According to HSE06-D3(BJ)//r2SCAN+rVV10, a full inhibitor layer of benzotriazole (bound by benzotriazole + NH2* → C6H4N3* + NH3) on amorphous Si3N4, surface groups: 4.3 NH2/nm² + 4.3 NH/nm² (in-plane cell area 1.16 nm², areal density of 3.4 molecules/nm²) (remark: r2SCAN+rVV10 missed its lab check on layers' densities and losses; one patch of a glass that a learned potential made; the slab has a lower form) has a mean energy of reaction per molecule of -0.34 eV and a reaction energy of putting back the most weakly held molecule of -0.10 eV.
At the ωB97M-V//r2SCAN+rVV10 level, a full inhibitor layer of butylphosphonic acid (bound by BuPO3H2 + H* → PC4H10O3* + H2) on H-capped silicon (100)-(2×1) surface, one H on each atom of the dimers (in-plane cell area 1.18 nm², areal density of 5.1 molecules/nm²) (remark: r2SCAN+rVV10 missed its lab check on layers' densities and losses; this layer may not form) shows a mean energy of reaction per molecule of -1.55 eV and a reaction energy of putting back the most weakly held molecule of -1.26 eV.